single interstitial La atom in a-GeO$_{2}$, q = +2, ensemble mean over amorphous models, lowest-energy site in each
functional: r2SCAN meta-GGA
remark: this method missed its lab check; a learned potential made the glass; an electronic state is unsure
distance from La to its nearest atom: 2.09 Å

interstitial La atom in densified a-SiO$_{2}$, q = +2, ensemble mean over amorphous models, lowest-energy site in each
functional: r2SCAN meta-GGA
remark: this method missed its lab check; the glass is a bond-switching model
distance from La to its nearest atom: 2.29 Å